Calculated properties

Sn3PtS8, two-dimensional (2D) nanosheet | GGA-PBE | valence band maximum below the vacuum level: 6.49 eV